Within r2SCAN+rVV10, elemental fluorine (Fmmm, #69) is found to have a CBM effective mass of 1.80 m_0.

Within DFT-LDA, C10H5Cl2NO2 (P-1) (at 2 GPa) (remark: doubtful) is found to have a CBM effective mass of 6.14 m_0.

Within HSE06+D3(BJ), C2H6Br5SeTa (Cmc21, #36) ((100)-plane biaxial strain: +1.6%, cell clamped out of plane) (remark: doubtful) is found to have a CBM effective mass of 3.57 m_0.

MgSc2O4 (Cmce) (on the lattice of MgLu2O4) was studied in AM05, where its CBM effective mass equals 1.18 m_0.

AlGaS2Te (Pmm2, #25) (sheared by +1.5% between the [100] and [001] axes) was studied in r2SCAN meta-GGA (remark: doubtful), where its CBM effective mass equals 0.53 m_0.

GaAl4Sb2As3 (I-4m2, #119) was studied in PBEsol+D3(BJ), where its CBM effective mass equals 0.16 m_0.

LiHfRhPb (F-43m, #216) was studied in revTPSS (remark: doubtful), where its CBM effective mass equals 2.15 m_0.

Within rev-vdW-DF2, PbClI (Pnma, #62) is found to have a CBM effective mass of 0.37 m_0.

InAlSe2 (I-42d) (at 2 GPa) was studied in DFT (PBEsol), where its CBM effective mass equals 0.28 m_0.

CrAlF6 (Fm-3m, #225) (same cell size and shape as MoAlF6) was studied in DFT (PBEsol), where its CBM effective mass equals 1.32 m_0.

Rb4AuI2Cl (Imma, #74) was studied in DFT (PBEsol) (remark: doubtful), where its CBM effective mass equals 0.66 m_0.

Within r2SCAN+rVV10, monoclinic benzene (C6H6) (4 GPa) is found to have a CBM effective mass of 1.04 m_0.